{"formula": "monoclinic MgMn₅SSe₅", "sg": "Cm", "xc": "PBEsol", "remark": "not the ground state", "calculated bandgap [eV]": 0.0}
{"formula": "orthorhombic CsRbPbBrI₃", "sg": "Imm2", "xc": "PBEsol", "remark": "doubtful: the cell and its end members may not have kept one structure", "mixing enthalpy with respect to Immm Cs₂PbBrI₃ and Immm Rb₂PbBrI₃ [meV per atom]": 0.281}
{"formula": "CsK3Pb4O6", "sg": "R3", "xc": "r2SCAN", "calculated bandgap [eV]": 2.1}
{"formula": "orthorhombic MoV₅", "sg": "Cmmm", "xc": "vdW-DF3-opt2", "V/N [Å3/atom]": 13}
{"formula": "orthorhombic Rb₄I₃BrF₄", "sg": "Amm2", "case": "ε_[001] = +0.5%, uniaxial", "xc": "WC", "V/N [Å3/atom]": 28}
{"formula": "monoclinic Sr₂V₂O₇", "sg": "C2/m", "xc": "vdW-DF2", "mh* (harmonic average over directions) [mₑ]": 3.050}
{"formula": "tetragonal HfZrAg₂", "sg": "P4mm", "xc": "r2SCAN", "ab-plane ρ × λ [10⁻¹⁶ Ω m²]": 12.45, "ρ0 × λ (∥ c) [10⁻¹⁶ Ω m²]": 17.28}
{"formula": "cubic ZrRuTe", "sg": "F-43m", "xc": "WC", "V/N [Å3/atom]": 21}